Simulation summary

Q: What does PBE give for Al₃PAs₂ in No. 156?
A: The volume is 23 Å³ per atom.